crystal & theory & remark & log10 of the forward rate constant in s⁻¹ at 200 °C & log10 of the forward rate constant in s⁻¹ at 300 °C & log10 of the forward rate constant in s⁻¹ at 400 °C & 300 °C reverse rate constant per site at unit coverages, log10(k/s⁻¹) \\
\hline
dissociation of adsorbed CH$_3$C(CH)CH$_2$ into adsorbed CH$_2$C(CH)CH$_2$ and H on Ru(10-15) & harmonic transition-state theory on rev-vdW-DF2 & this method missed its lab check on barriers & 13.0 & 13.1 & 13.0 & 6.6 \\